Compound & Symmetry & Case & Method & Volume [Å³ per atom] \\
\hline
MgTaRuIr & F-43m & - & LDA & 14.7 \\
rhombohedral TaPdS$_{2}$ (tantalum palladium sulfide) & R$\bar{3}$m, no. 166 & - & PBEsol & 17.1 \\
tetragonal Co-Ni-Al compound Co$_{2}$NiAl$_{3}$ & P4/mmm, no. 123 & - & r2SCAN & 11.4 \\
tetragonal Mg-Y-Sn compound MgYSn$_{2}$ & I4/mmm, no. 139 & - & PET-OMat-S (machine-learned potential) & 24.8 \\
monoclinic Ti-Al compound Ti$_{5}$Al$_{2}$ & C2/m, no. 12 & pressurized to 12 GPa & SCAN+rVV10 & 15.1 \\
stannite copper zinc germanium sulfide & I$\bar{4}$2m, no. 121 & - & r2SCAN & 18.5 \\
Al2AsSb & P-4m2 & - & PET-MAD-S 1.6 (machine-learned potential) & 26.1 \\
orthorhombic La$_{2}$RhC (lanthanum rhodium carbide) & Immm, no. 71 & - & MACE-MPA-0 (machine-learned potential) & 26.4 \\
LaYCdZn & P4mm & - & N12 & 25.7 \\
cubic Sc-Pd-Au compound Sc$_{2}$PdAu & Fm$\bar{3}$m, no. 225 & - & PBEsol & 18.2 \\
trigonal Na$_{2}$PdC$_{2}$ (sodium palladium carbide) & P$\bar{3}$m1, no. 164 & under uniaxial strain of -2.4% in the [0001] direction & PBEsol & 17.7 \\
Sc3S4 & I4/mmm & - & BEEF-vdW & 19.9 \\